{"compound": "beta-V2O5", "system": "Pb on the vanadium site (4-fold site), 1 out of 8", "method": "HISS", "calculated widest gap near the Fermi level [eV]": 3.392, "calculated gap between filled and empty levels [eV]": 3.392, "net spin moment of the cell [μB]": 1, "largest spin moment on one atom [μB]": 0.816, "measured": "V2O5 (Pmmn): band gap = 2.17 eV (n-type, bulk oxide)"}
{"compound": "Ag2ClBr (1 0 0)", "space_group": "Fmm2", "system": "film thickness 16.8 Å", "method": "N12-SX", "calculated band gap [eV]": 2.68}
{"compound": "CaAl2Te4", "system": "(100)-cut slab, film thickness ~12 Å, plane indexed on the ordered lattice", "method": "DFT (LDA)", "ionization potential [eV]": 5.76}
{"compound": "Pd3NiGe8", "space_group": "C2", "method": "PET-OMat-S (machine-learned potential)", "volume [Å³/atom]": 17.3}
{"compound": "TiRuCoAl (1 1 0)", "space_group": "F-43m", "system": "film thickness 6.3 Å", "method": "r²SCAN+rVV10", "surface energy [J/m2]": 3.02}
{"compound": "cubic perovskite BaNbO3", "space_group": "Pm-3m", "system": "Sb on the Nb site, 1 out of 8", "method": "DFT (r2SCAN)", "remark": "doubtful", "substitution energy [eV]": 5.91}
{"compound": "Ca4Zn3In", "space_group": "I4/mmm", "system": "(100) surface, 10.4 Å film", "method": "DFT (r2SCAN)", "mean distance to the nearest neighbour [Å]": 3.069, "distance between the film's outermost nuclei [Å]": 8.183, "shortest distance between two atoms [Å]": 3.010}
{"compound": "Ca2Ni3O8", "space_group": "C2/m", "system": "(110) surface, 10.0 Å film", "method": "DFT (LDA)", "remark": "doubtful: it includes the strain energy of another functional's geometry", "surface energy [J/m2]": 1.37}
{"compound": "Ti3Te4 (1 1 0)", "space_group": "C2/m", "system": "film thickness 10.7 Å", "method": "DFT (PBEsol)", "surface energy [J/m2]": 0.83}
{"compound": "Mg3Zn3S2Te4", "space_group": "P1", "method": "HLE16", "calculated widest gap near the Fermi level [eV]": 2.339, "calculated gap between filled and empty levels [eV]": 2.339}
{"compound": "Y4Ni3PdAs4", "space_group": "Pmm2", "method": "SevenNet-l3i5 (machine-learned potential)", "remark": "doubtful: the cell and its end members may not have kept one structure", "energy of mixing from YPdAs and YNiAs in the Pnma structure [meV/atom]": 14.03}
{"compound": "Sb2Te5", "space_group": "C2/m", "system": "ultrathin sheet, 1L", "method": "HSE06+D3(BJ)", "calculated band gap [eV]": 1.33}